Computed values

When bismuth diffusion via vacancies in WC (P-6m2, hexagonal) (on W's site, paired with a vacancy of W) is calculated with optB86b-vdW on r2SCAN geometries (remark: not checked against measurements; activation energies built on it missed their lab check), the in-plane migration barrier, (001) plane is 4.64 eV, the upper bound on the migration barrier for three-dimensional diffusion is 4.79 eV and the highest saddle-point energy for solute jumps, relative to the most stable solute–vacancy pair is 1.44 eV. We ran HSE06 on In on Hf's site next to N on O's site in monoclinic HfO2 (P21/c) (charge +1, spin 1/2, on the O site with 3 Hf at a mean 2.08 Å, about C1 symmetry) and found that its total net spin on hafnium atoms is 0.01 electrons, its total net spin on indium atoms is 0.00 electrons, its total net spin on nitrogen atoms is 0.79 electrons and its total net spin on oxygen atoms is 0.21 electrons. We ran harmonic transition-state theory on r2SCAN+rVV10//rev-vdW-DF2 on the reaction MoCp(CO)2(NO)* + H* → Mo(CO)2(NO)* + CpH* on Mo(321) precovered with 10.8 H per nm² (1.67 nm² cell) (remark: the same calculation in rev-vdW-DF2 missed its lab check on clean surfaces' barriers; an adsorbed state may be short-lived; the layer rearranges into a higher form than its reference, and a lower one may exist; only an estimate, as no saddle converged; may be too fast, as any rise to the separated fragments isn't counted; further bonds break past the saddle) and found that its log10 of the site-normalized forward rate constant in s⁻¹ at unit coverages, 200 °C is -14.6, its log10 of the site-normalized forward rate constant in s⁻¹ at unit coverages, 300 °C is -9.5 and its log10 of the site-normalized forward rate constant in s⁻¹ at unit coverages, 400 °C is -5.8. When one rhodium atom incorporated in gamma-phase TiAl at the aluminum lattice site 2.7 Å below the (110) surface terminated by aluminum (indices of the four-atom cell) is calculated with rev-vdW-DF2 (remark: this method missed its lab check on pure metals), the substitution energy of Rh for Al relative to bulk Rh and bulk Al is -0.65 eV and the E_seg (vs. equivalent site 5.5 Å deep, negative when this site is preferred) is -0.06 eV. We ran HSE06-D3//r2SCAN+rVV10 on atomic N adsorbed on fluorinated monoclinic ZrO2(001), with 7.5 bridging F per nm² (coverage 0.93 per nm²) (remark: not checked against measurements; a bond of the surface opens) and found that its adsorption energy, defined as E(adsorbate/surface) − E(surface) − E(free adsorbate) is -1.70 eV and its binding energy relative to ½ N2 (negative = more stable than ½ N2) is 3.20 eV. We ran LAK ΔSCF on r2SCAN geometries on an O atom (of a hydroxyl; neighbours Zn at 2.06 Å (which has 4 O), In at 2.16 Å (5 O), In at 2.30 Å (6 O); H at 1.019 Å; 1.02 Å from the defect) at interstitial H (charge +1; as a hydroxyl; nearest metals Zn at 2.3 Å, Zn at 2.4 Å, In at 2.6 Å, In at 2.8 Å and In at 2.9 Å) in amorphous In-Zn oxide (In:Zn = 1:3) (remark: a learned potential made the glass; without the cell's charged background, about 0.2 eV higher per unit of positive charge) and found that its O 1s XPS binding energy shift vs. the mean over O atoms in the defect-free film is 1.68 eV. When a Ga atom (bonded to 5 O; 3.77 Å from the defect) at an O vacancy holding one H (charge -1; as H on metal; the missing O was bonded to 3 Ga; nearest metals Ga at 1.4 Å, Ga at 1.5 Å, Ga at 2.6 Å, Ga at 2.8 Å and Ga at 3.4 Å) in amorphous Ga2O3 is calculated with r²SCAN (remark: such values missed their lab check; a learned potential made the glass; the structure isn't a minimum in HSE06; metals trap two of the electrons), the nuclear quadrupole coupling constant C_Q of ⁷¹Ga is 19.4 MHz and the electric-field-gradient (EFG) asymmetry η is 0.35. When F trapped at a vacancy of N in Ti2AlN (P63/mmc) (F next to 6 Ti, including the vacancy's formation, F taken from HF with release of H2, removed N referred to the pure element) is calculated with r2SCAN+rVV10 on rescaled r2SCAN geometries (remark: not checked against measurements), the energy of solution ΔE_sol (ZPE not included) is 4.07 eV and the ZPE-corrected solution energy (ZPE from r2SCAN) is 4.02 eV.